Simulation summary

At the DFT (r2SCAN) level, Li2AgSn (F-43m) shows a square root of the Fermi-surface average of v_F² of 10.73 10⁵ m/s, a plasma energy along the a direction of 6.66 eV, a plasma energy along the b direction of 6.66 eV and an ωp,c of 6.66 eV.
At the DFT (r2SCAN) level, Ca3Bi4O12 (Im-3m) shows a square root of the Fermi-surface average of v_F² of 8.41 10⁵ m/s, a plasma energy along the a direction of 3.04 eV, a plasma energy along the b direction of 3.04 eV and an ωp,c of 3.04 eV.
According to DFT (r2SCAN), Co5Ga6 (Immm) has a square root of the Fermi-surface average of v_F² of 3.16 10⁵ m/s, a plasma energy along the a direction of 2.87 eV, a plasma energy along the b direction of 2.82 eV and an ωp,c of 3.00 eV.
At the DFT (r2SCAN) level, Y3As2Se (Immm) shows a square root of the Fermi-surface average of v_F² of 8.04 10⁵ m/s, a plasma energy along the a direction of 3.97 eV, a plasma energy along the b direction of 4.39 eV and an ωp,c of 4.20 eV.
At the DFT (r2SCAN) level, MgV4Ru5 (P4/mmm) shows a square root of the Fermi-surface average of v_F² of 3.07 10⁵ m/s, a plasma energy along the a direction of 4.33 eV, a plasma energy along the b direction of 4.33 eV and an ωp,c of 1.59 eV.
At the DFT (r2SCAN) level, ScTi (P-6m2) shows a square root of the Fermi-surface average of v_F² of 2.09 10⁵ m/s, a plasma energy along the a direction of 2.50 eV, a plasma energy along the b direction of 2.50 eV and an ωp,c of 2.60 eV.
According to DFT (r2SCAN), Nb2Ge (Pnma) has a square root of the Fermi-surface average of v_F² of 4.43 10⁵ m/s.
According to DFT (r2SCAN), LiSrAg2 (P63/mmc) has a square root of the Fermi-surface average of v_F² of 7.77 10⁵ m/s, a plasma energy along the a direction of 4.80 eV, a plasma energy along the b direction of 4.80 eV and an ωp,c of 4.83 eV.
At the DFT (r2SCAN) level, HfTi2Sb (Cmcm) shows a square root of the Fermi-surface average of v_F² of 4.05 10⁵ m/s, a plasma energy along the a direction of 3.57 eV, a plasma energy along the b direction of 1.71 eV and an ωp,c of 3.57 eV.
At the DFT (r2SCAN) level, BaAuZn (P63/mmc) shows a square root of the Fermi-surface average of v_F² of 6.26 10⁵ m/s, a plasma energy along the a direction of 5.14 eV, a plasma energy along the b direction of 5.14 eV and an ωp,c of 4.14 eV.
At the DFT (r2SCAN) level, SrPd2Zn2 (I4/mmm) shows a square root of the Fermi-surface average of v_F² of 7.11 10⁵ m/s, a plasma energy along the a direction of 5.21 eV, a plasma energy along the b direction of 5.21 eV and an ωp,c of 3.03 eV.
According to DFT (r2SCAN), BaCuAs (P63/mmc) has a square root of the Fermi-surface average of v_F² of 3.29 10⁵ m/s, a plasma energy along the a direction of 0.94 eV, a plasma energy along the b direction of 0.94 eV and an ωp,c of 0.55 eV.
At the DFT (r2SCAN) level, Ti3In2 (R-3m) shows a square root of the Fermi-surface average of v_F² of 2.32 10⁵ m/s, a plasma energy along the a direction of 1.85 eV, a plasma energy along the b direction of 1.85 eV and an ωp,c of 1.95 eV.
At the DFT (r2SCAN) level, Pd5InAl2 (I4/mmm) shows a square root of the Fermi-surface average of v_F² of 7.73 10⁵ m/s, a plasma energy along the a direction of 5.67 eV, a plasma energy along the b direction of 5.67 eV and an ωp,c of 6.71 eV.
According to DFT (r2SCAN), SrPtSn3 (I4mm) has a square root of the Fermi-surface average of v_F² of 7.21 10⁵ m/s, a plasma energy along the a direction of 4.37 eV, a plasma energy along the b direction of 4.37 eV and an ωp,c of 3.83 eV.
At the DFT (r2SCAN) level, LiCu2Si (Fm-3m) shows a square root of the Fermi-surface average of v_F² of 11.10 10⁵ m/s, a plasma energy along the a direction of 7.78 eV, a plasma energy along the b direction of 7.78 eV and an ωp,c of 7.78 eV.